PBEsol predicts that InAlLa2O6 (space group No. 148) (with the lattice vectors of La2ScAlO6) has a median energy of the optical transitions of 8.454 eV.
r2SCAN gives TiCaAs2O8 (space group No. 12) a median energy of the optical transitions of 8.210 eV.
MS-B86bl predicts that CdRb2GeSe4 (space group No. 82) has a median energy of the optical transitions of 5.398 eV.
PBEsol gives Al4InAs4Sb (space group No. 119) (at a pressure of 2 GPa) a median energy of the optical transitions of 3.970 eV.
rev-vdW-DF2 gives HSbS2 (space group No. 12) a median energy of the optical transitions of 3.813 eV.
WC predicts that Sr2SH2 (space group No. 164) (shear strain of +2.25% between the [1-100] and [0001] directions) has a median energy of the optical transitions of 6.230 eV.
r2SCAN gives beta-molybdenum disilicide (space group No. 180) (uniaxial [11-20] strain of -1%) a median energy of the optical transitions of 3.364 eV, an energy relative to the unstrained cell of 1.746 meV/atom and a uniaxial stress, positive in tension of -4.127 GPa.
TASK gives hexagonal lithium peroxide (uniaxial strain ∥ [1-100]: +1.5%, transverse dimensions constant) a median energy of the optical transitions of 12.63 eV.
r2SCAN+D3(BJ) predicts that krypton (space group No. 194) has a median energy of the optical transitions of 13.61 eV.
TM gives Ga2AlB2N5 (space group Imm2) a median energy of the optical transitions of 8.951 eV.
PBEsol predicts that AlGaSbAs (space group No. 25) has a median energy of the optical transitions of 3.438 eV.
r2SCAN predicts that CaBi2HfO6 (space group P-6m2) has a median energy of the optical transitions of 6.110 eV.
r2SCAN predicts that SnGaSiN3 (space group Cc) has a median energy of the optical transitions of 5.910 eV.
r2SCAN gives orthorhombic barium indate a median energy of the optical transitions of 8.174 eV.
HSE06+BSE gives Cd2Zn2SeTe3 (space group No. 38) a median energy of the optical transitions of 4.119 eV.
HSE06+BSE predicts that Mg2PbSnSe2Te2 (space group No. 156) has a median energy of the optical transitions of 3.680 eV.
mBJ gives HgAg2GeTe4 (space group No. 31) a median energy of the optical transitions of 3.353 eV.
r2SCAN predicts that Si3GeC6 (space group No. 8) (uniaxial [100] strain of -2.4%) has a median energy of the optical transitions of 7.494 eV, an energy relative to the unstrained cell of 10.58 meV/atom and a uniaxial stress, positive in tension of -14.41 GPa.
AK13 predicts that In5As3S3 (space group No. 25) has a median energy of the optical transitions of 4.902 eV.
HSE06+BSE gives AlGaIn2N4 (space group No. 38) (uniaxial [100] strain of -1%) a median energy of the optical transitions of 6.219 eV.
v2-sregTM gives 4H-zinc(II) sulfide (space group No. 186) (-0.5% equibiaxial strain in (11-20)) a median energy of the optical transitions of 6.380 eV.
HSE06+BSE predicts that CuCNSe (space group No. 186) has a median energy of the optical transitions of 5.113 eV.
r2SCAN+D3(BJ) predicts that BNH5Br (space group Cmc21) (on the lattice of BNH5Cl) has a median energy of the optical transitions of 10.08 eV.
r2SCAN predicts that TiCs2F2I4 (space group No. 12) (with the lattice vectors of Cs2TiF2Br4) has a median energy of the optical transitions of 4.504 eV.